Calculated properties

crystal	case	functional	Nb-F distance at the transition state (a bond that the reaction forms) [Å]	Nb-F distance at the transition state (a bond that the reaction breaks, shortest of 3) [Å]	Nb-F distance at the transition state (a bond that the reaction breaks, longest of 3) [Å]	lower bound on the transition state's imaginary frequency [cm-1]
Nb(110) with a terrace F coverage of 0.8 nm⁻²	etch step *NbF3 + *F → NbF4(g) (the Nb is an adatom, and takes F from the terrace), 1.23 nm² surface cell	r2SCAN+rVV10	2.56	2.26	4.24	124